compound	space group	system	functional	average electron effective mass [m_e]
tetragonal LiOH (lithium hydroxide)	P4/nmm	ε_biax = +2% in the (001) plane, all other strains zero	PBE+D3(BJ)	0.67